* splitting of surface-bound CoH(PF3)4 into adsorbed Co(PF3)4 and one hydrogen adatom on the silicon-terminated (111) face of CoSi2 precovered with 6.1 cobalt atoms per square nanometer, periodic surface cell of 1.49 square nanometres: optB88-vdW//rev-vdW-DF2 (remark: the same calculation in rev-vdW-DF2 missed its lab check on clean surfaces' barriers; the barrier may be far too high, as the path may not begin at the reactant's lowest pose; the program warned about an electronic state; only an estimate, as no saddle converged; it binds differently on the clean surface) change in transition-state energy from the clean surface, with both energies relative to the gas -0.93 eV
* zinc-blende ZnSe (F-43m), Si_Zn center, charge +2, defect conc. 1E20 cm-3, w/o free-carrier scattering: PBEsol (partly with r²SCAN force constants) + T-matrix and Boltzmann transport (remark: the same calculation in r2SCAN missed its lab check on dopants that give free carriers; the defect's scattering is probably a little low) lattice thermal conductivity at 300 K with defect scattering from force-constant changes only 14.6 W/m·K